formula  system  functional  remark  result
star-C4 adsorbed on Si-terminated IrSi(011) (axes b < a < c)  star-C4: three bare carbon atoms around a fourth  r²SCAN+rVV10//rev-vdW-DF2  the same calculation in rev-vdW-DF2 missed its lab check  reaction energy of formation from gaseous CH4 and gaseous H2 9.49 eV
OH-terminated a-WO3 (4.1 OH/nm²) as a model for tungsten native oxide  reaction Hf(NMe2)4 → Hf(NMe2)3* + NMe2* (Hf(NMe2)4 = tetrakis(dimethylamido)hafnium), 1.46 nm² cell  r²SCAN+rVV10  this method missed its lab check on barriers; a lower path may exist; one patch of a glass that a learned potential made  activation barrier relative to the adsorbed state 0.31 eV; E_TS relative to the separated reactants -1.65 eV
Ga2O3 (amorphous)  O atom (neighbours Ga at 1.84 Å (which has 4 O), Ga at 1.91 Å (5 O), Ga at 1.96 Å (3 O); 3.28 Å from the defect) at an O vacancy (charge +1; the missing O was bonded to 3 Ga; nearest metals Ga at 1.7 Å, Ga at 2.5 Å, Ga at 2.6 Å, Ga at 3.6 Å and Ga at 3.6 Å)  HSE06 on r²SCAN geometries  a learned potential made the glass; this form is never the stable one in HSE06  atomic s spin population ρ_s in the PAW sphere 0.009 electrons; p spin population ρ_p inside the atom's PAW sphere 0.045 electrons
otherwise hydrogen-terminated Si(001) 2x1 surface  reaction BH3(g) → BH2* + H* (dissociative adsorption) at the two atoms of one dimer (bare Si and bare Si), 2.36 nm² cell  HSE06-D3(BJ)//r²SCAN+rVV10 with a ωB97M-V cluster correction  r2SCAN+rVV10 missed its lab check on barriers; a higher saddle may lie on the way; the saddle covers only a later part of the step  energy barrier measured from the start of the path 0.00 eV; E_TS relative to separated reactants -2.12 eV; reverse activation energy 0.09 eV